First-principles data

formula & space group & method & remark & excess enthalpy over a mechanical mixture of Cm InGa$_{6}$P$_{4}$Sb$_{3}$ and Cm InGa$_{6}$N$_{4}$Sb$_{3}$ [meV/atom] \\
\hline
InGa6P3NSb3 & Cm & PET-OMat-S (machine-learned potential) & doubtful: the cell and its end members may not have kept one structure & 33.79 \\